First-principles data

- HfTaCoNi (space group Amm2): SevenNet-0 (machine-learned potential) bulk modulus 193 GPa
- BaMg2PtAu (space group I4mm): MACE-MPA-0 (machine-learned potential) (remark: without LO-TO splitting) highest zone-center phonon frequency 239 cm-1
- Pt₂CuAg₅ (space group I4/mmm): EAM (force field) transverse speed of sound in a polycrystal 1.921 km/s, elastic Debye temperature 258.2 K
- L11 PtCu (space group R-3m), at 9 GPa: r2SCAN lattice constant a 2.684 Å, lattice constant c 12.61 Å, density 16.38 g/cm³, mean distance to the nearest neighbour 2.611 Å, shortest distance from Pt to its first shell of neighbours 2.611 Å, longest distance from Pt to its first shell of neighbours 2.684 Å; vs measured: PtCu (L1_1 (rhombohedral, ordered), R-3m) at ambient pressure: a = 2.7, c = 12.9 Å; PtCu (rhombohedral mineral, R-3m) at ambient pressure: density 15.63 g/cm³ (calculated from X-ray cell)
- vanadium(IV) sulfide (VS₂) (space group R-3m), cell parameters taken from NbS₂: HSE06 (remark: doubtful) calculated band gap 0.53 eV
- ZrSiC₂ (space group R3m): PBEsol0 volume 13.0 Å³/atom
- AlZn₃ (space group Pm-3m), cell parameters taken from AlPd₃: HSE06 calculated band gap 0.00 eV
- MnFe₂Ni (space group I4/mmm): OFR2 (remark: doubtful) net magnetic moment 0.48 μB/atom